DFT results

vanadium tungsten oxide V2W2O11 [P-1]
functional: r²SCAN, of the electrons alone, at long wavelengths
index of refraction (n): 2.351
birefringence magnitude: 0.484